Calculated properties

[r²SCAN] La4AgSnO [Cmcm, #63]: electronic density of states N(E_F) with SO coupling = 0.49 per eV per atom
[r²SCAN] HfTi2Pd9 [P4/mmm, #123]: electronic density of states N(E_F) with SO coupling = 0.29 per eV per atom